PbSi3C2Ge2 (Pm, monoclinic) by LAK (remark: doubtful: it includes the strain energy of another functional's geometry) => E_form 0.45 eV/atom
cesium iron niobium oxide CsFeNb2O7 (Pmc2_1, orthorhombic) by PBE+U => E_form -2.58 eV/atom
TiFeO3 (Cmcm) by DFT-PBE (remark: doubtful: it includes the strain energy of another functional's geometry) => E_form -2.08 eV/atom; vs experimental value: TiFeO3 (trigonal, R-3): formation enthalpy -1235 kJ/mol (298 K)
lead magnesium molybdenum oxide Pb2MgMoO6 (Fm-3m, cubic) by DFT-PBE => E_form -1.77 eV/atom